First-principles data

r2SCAN meta-GGA run on La at the Σ3 (112)[1-10] symmetric tilt grain boundary in bcc Mo, substituting on the most open Mo site, one solute atom per 0.73 nm² (remark: this method missed its lab check) finished: segregation energy from a substitutional site in bulk Mo (negative if bound) = -0.24 eV
r2SCAN meta-GGA run on Zn at the coincidence interface of Mo(110) with O-terminated α-quartz SiO2(0001), one solute atom per 1.19 nm², matched at 17:6 surface cells, rotated by 4.7°, SiO2 strained by -0.9% and -4.3% (remark: not checked against measurements; an idealized interface, with no sites tried inside the SiO2; the partner has distorted) finished: segregation energy from a substitutional site in bulk Mo (negative if bound) (most stable site) = -1.02 eV